With rev-vdW-DF2, we obtain for Rh(MeCp)(chd) adsorbed on Rh(211) precovered with 7.9 NH per nm² (1.78 nm² cell, chd: 1,3-cyclohexadiene) a longest Rh-C bond length within the adsorbate of 2.30 Å and a longest C-C bond length within the adsorbate of 1.54 Å.